Formula  Space group  Theory  Formation enthalpy [eV/atom]
Rh3Sn  I4/mmm  r2SCAN  -0.3
Ba6Sr23  Fm-3m  r2SCAN  0.1